formula  symmetry  theory  formation energy [eV per atom]
Cs2TcCl2F4  C2/m, #12  r²SCAN+rVV10  -2.5
Ru2TaSn  I4/mmm  DFT-r2SCAN  -0.3
Sc4As2PSe  P2/m  DFT-r2SCAN  -1.7
CoNi6Zn  P4/mmm, #123  DFT-r2SCAN  -0.1
RbBr2F  P4/mmm  r²SCAN+rVV10  -1.5
InCrCl6  C2, #5  r²SCAN+U+rVV10  -1.4
K2Na3OsO6  C2/m, #12  DFT-r2SCAN  -1.5
Ti3MoZn  Cmcm, #63  DFT-r2SCAN  -0.1
Ba2ScNpO6  Fm-3m, #225  DFT-r2SCAN  -3.5
LaY2Ni4Ga2  C2/m, #12  DFT-r2SCAN  -0.5
KAuC2  P4/mmm, #123  DFT-r2SCAN  0.1
hR24-tungsten triboride  R-3m, #166  DFT-r2SCAN  -0.3
Nb2MoO8  P1  DFT-r2SCAN  -2.6
Mg2AgSn  P4/mmm, #123  DFT-r2SCAN  -0.1
Zr2AuZn2  P4/mbm, #127  DFT-r2SCAN  -0.4
CdBrCl  P3m1, #156  r²SCAN+rVV10  -1.2
LaYGeS  R3m  r²SCAN+rVV10  -1.7
C15H10BrClO2S  P-1, #2  r²SCAN+rVV10  -0.1
RhBi3Te  P21/m, #11  r²SCAN+rVV10  -0.2
Ti2Ir5Pt  Pbam, #55  DFT-r2SCAN  -0.8
CaEuV2O6  Pmn21, #31  r²SCAN+U  -3.0
C6H12N6O8Pt  P21/c, #14  r²SCAN+rVV10  -0.7
Ca5Pd4  C2/m, #12  DFT-r2SCAN  -0.6
NaLi2PuCl8  P-1  r²SCAN+rVV10  -1.9
GdCrS3  Pnma  DFT-r2SCAN  -1.7
KHgRuCl6  P312  r²SCAN+rVV10  -1.1
Cs2Mn3Cl8  C2/m, #12  r²SCAN+U+rVV10  -1.8
Ni5Pd  Pmmn, #59  DFT-r2SCAN  0.0
C10H16F6N10O2Si  P-1  r²SCAN+rVV10  -0.8
Ta2Nb3W  Cmmm, #65  DFT-r2SCAN  0.0
CrNi5Sb  P4/mmm  DFT-r2SCAN  0.0
ThNb3O9  P21/m, #11  DFT-r2SCAN  -3.1